Calculations on Al3AsSb2 [P-4m2] with PET-OMat-S (machine-learned potential) yield a bulk modulus of 54 GPa.